Compound  Space group  System  Method  Remark  Result
Ti₄BiN₂S(112̄0) surface  P6̄m2  6.4 Å thick  r²SCAN  -  density of states within about 0.2 eV of the Fermi level 0.620 states/eV per atom
La₅Ag₄(010) surface  C2/m  8.0 Å thick  r2SCAN+D3(BJ)+SOC  -  density of states within about 0.2 eV of the Fermi level 1.082 states/eV per atom
ZrSi₂O₆(001) surface  C2/c  7.6 Å thick  HSE06  -  ionization potential 7.65 eV
HfTi₂GeO₈  Pm  neutral H at an interstitial site, vs. pure elements, 24 atoms/cell  rSCAN  doubtful: it includes the strain energy of another functional's geometry  formation energy 0.94 eV
ZrScCo₄Al₂  P4/mmm  -  WC  -  net magnetic moment 0.14 μB per atom
Mg₄CuO₅  I4/m  -  PBEsol+DMFT  -  largest lasting moment of a d shell in the paramagnet 0.932 μB; largest instantaneous moment of a d shell 0.966 μB
CaLaPTe(112̄0) surface  R3m  6.5 Å thick  HSE06  -  calculated smallest direct gap 1.188 eV
Nb₂RhS₆  -  neutral missing S atom (site 1 of 3) in a sheet, 45-atom host supercell  rev-vdW-DF2  -  work function 5.95 eV
Mg₃RhZn₈  R3m  -  LDA  doubtful: it includes the strain energy of another functional's geometry  formation energy -0.24 eV per atom
PbZnCd2SSe3  Pm  -  HSE06  doubtful: the cell and its end members may not have kept one structure  energy of mixing from PbCd3SSe3 and PbZn3SSe3 in the Pmm2 structure 0.112 meV/atom
Pt3B2  R-3c  Ga substituting for B, 1 in 16  HSEsol  -  density of states within about 0.4 eV of the Fermi level 0.116 states/eV per atom
ScInAl₂N₄  C2/m  -  PET-OMat-S (machine-learned potential)  -  volume 10.3 Å³ per atom
SrSc₂In₃  P4/mmm  -  PBEsol  -  volume 24.7 Å³ per atom
delafossite YCuO₂  R3̄m  Cd-on-Cu substitution, 1 out of 7  r²SCAN  -  net spin moment of the cell 1 μB; largest spin moment on one atom 0.124 μB
TaNbW₂  P4mm  -  MS2  -  density of states within about 0.4 eV of the Fermi level 0.698 states/eV per atom
Mg₃SnSe₄(100) surface  I4̄2m  12.3 Å thick  r²SCAN  -  surface energy 0.76 J/m²
D024 TiPt₃(0001) surface  -  6.7 Å thick  HSEsol  doubtful: it includes the strain energy of another functional's geometry  surface energy 2.32 J/m²
CrGaSe3  Cc  Ni substituting for Cr, 1 in 6  r2SCAN+rVV10  -  substitution energy 1.82 eV
AgCu₅  P4/mmm  neutral missing Cu atom (site 1 of 3), 54-atom host supercell  r2SCAN+D4  -  density of states within about 0.4 eV of the Fermi level 0.283 states/eV per atom
AgCu₂Al₂In₂  Amm2  -  r²SCAN  doubtful: the cell and its end members may not have kept one structure  energy of mixing from AgCu2Al4 and AgCu2In4 in the I4mm structure 78.85 meV/atom
SrPtH4  Immm  neutral Cu interstitial, 36-atom cell, from the pure elements  WC  doubtful: it includes the strain energy of another functional's geometry  formation energy 1.06 eV
La₂Fe₃  P3̄m1  Mn-on-Fe substitution (6-fold site), 1 out of 18  r²SCAN  -  density of states within about 0.4 eV of the Fermi level 0.975 states/eV per atom; spin polarisation near the Fermi level -26.64 %; net spin moment of the cell 37.26 μB; largest spin moment on one atom 3.046 μB
Y₂ZnIn  Fm3̄m  neutral missing Y atom, vs. pure elements, 32 atoms/cell  HSE06  doubtful: it includes the strain energy of another functional's geometry  formation energy 2.08 eV
LiPoO₂Br(010) surface  P2₁/m  4.1 Å thick  r2SCAN+rVV10  -  ionization potential 6.94 eV
Pt4NiCu5  -  (100) film, about 13 Å thick (on the ordered crystal's own axes)  r²SCAN  -  net magnetic moment 0.16 μB per atom
HfFe2Ni3  Imm2  -  r²SCAN  -  bulk modulus 178 GPa
zirconium germanate (ZrGeO₄)  P2₁/c  (010) surface plane, 4.7 Å thick  LDA  doubtful: it includes the strain energy of another functional's geometry  surface energy 1.45 J/m²
Cu₂Si(101̄0) surface  P6̄2m  15.9 Å thick  LDA  -  work function 5.03 eV
Cr3Ge  Pm-3n  -  HSE06  -  density of states within about 0.4 eV of the Fermi level 0.522 states/eV per atom
NbPt5Pd2  I4/mmm  -  r2SCAN+SOC  -  density of states within about 0.4 eV of the Fermi level 0.803 states/eV per atom
Hf₆MnZn₅(001) surface  Immm  6.8 Å thick  r²SCAN  -  mean distance to the nearest neighbour 2.733 Å; distance between the film's outermost nuclei 5.130 Å; shortest distance between two atoms 2.641 Å
TiNi₂CuAl₂  Amm2  neutral missing Al atom (next to 4 Al, 2 Cu, 6 Ni and 2 Ti), vs. pure elements, 24 atoms/cell  r²SCAN  -  formation energy 2.14 eV